DFT results

When CaNi4Sn6 (I-42m) is calculated with MACE-MPA-0 (machine-learned potential), the enthalpy of formation is -0.29 eV per atom. When SrCaIr2In8 (Pmm2) is calculated with vdW-DF2, the enthalpy of formation is -0.28 eV per atom. We ran GGA-PBEsol on ordered Sn$_{0.5}$Si$_{2.5}$C (Pmm2, orthorhombic) and found that its enthalpy of formation is 0.42 eV per atom. We ran PET-OMat-S (machine-learned potential) on Ba$_3$Au$_2$Ge$_4$ (C2/m, monoclinic) and found that its enthalpy of formation is -0.64 eV per atom.